Calculations on In2GaAl2BAs6 (Cm) with SOGGA11 yield a formation energy of -0.20 eV/atom.
With MACE-MPA-0 (machine-learned potential), we obtain for YInSe2 (R3m) a formation energy of -1.31 eV/atom.
With LAK, we obtain for PtPdNi2SiGe3 (Pm) (remark: doubtful: it includes the strain energy of another functional's geometry) a formation energy of -0.27 eV/atom.
With r2SCAN, we obtain for K2HgGeSe4 (I-42m) a formation energy of -0.83 eV/atom.
Calculations on Ba3IrO6 (C2/m) with HSE06 yield a formation energy of -2.03 eV/atom.
Calculations on Ta5Mn (Cmmm) with r2SCAN (remark: doubtful: a missing or small moment may come from starting with too little spin, or none) yield a formation energy of 0.05 eV/atom.
With r2SCAN+D3(BJ), we obtain for an ultrathin sheet of GeBiTe3 (P-31m) (1L nanosheet) a formation energy of -0.11 eV/atom.
Calculations on V3WCo4Ge4 (Pm) with MACE-MPA-0 (machine-learned potential) yield a formation energy of -0.24 eV/atom.